Task: estimate the MACE-MPA-0+D3(BJ) (machine-learned potential) result for wurtzite cadmium monosulfide ([11-20] axis strained uniaxially by +2%).
Answer: lowest optical phonon at the zone centre (negative if imaginary) 35.15 cm⁻¹

Q: What does DFT (PBE) give for Cu3Au-type ScIr₃?
A: The density of states within about 0.2 eV of the Fermi level is 1.060 states/eV per atom and the mean Fermi velocity is 3.875 10⁵ m/s.

Q: What does DFT (PBE) give for ZnAs [Pbca] (-1.2% uniaxial strain along [010])?
A: The longest distance from As to its first shell of neighbours is 2.717 Å and the mean transverse strain is 0.334 %.

Task: estimate the PET-OMAD-S (machine-learned potential) result for Hf₃VAlSi₃ [Pm].
Answer: bulk modulus 143 GPa